{"compound": "RuAsTe", "space_group": "P21/c", "method": "HSE", "computed VBM–CBM gap [eV]": 0.7}
{"compound": "WTeO₅", "space_group": "Cc", "method": "HSE", "computed VBM–CBM gap [eV]": 3.5}